MgSiO3 (C2/m), neutral F interstitial, 30-atom cell, from the pure elements
functional: r2SCAN+D4
remark: doubtful: it includes the strain energy of another functional's geometry
E_f: 1.40 eV